DFT results

Nb$_{2}$PS (space group Imm2, No. 44) by DFT-r2SCAN → bulk modulus 192 GPa
Ti$_{6}$O(0001)/InF$_{3}$(0001) junction by r²SCAN+rVV10 → shortest distance across 2.08 Å, interface dipole -0.998 eV